Computed values

GGA-PBEsol gives CuSrK₂ in R3̄m a net magnetic moment μ of 0.00 μ_B/atom.
r²SCAN+rVV10 gives orthorhombic Sr₂Ge in Pnma a formation enthalpy of -0.67 eV/atom.
r²SCAN+rVV10 predicts that InCs₂Cl₄ in C2/m has a volume per atom of 36.0 Å^3/atom.
GGA-PBEsol predicts that WAlNaO₅ in Cc has a net magnetic moment μ of 0.00 μ_B/atom.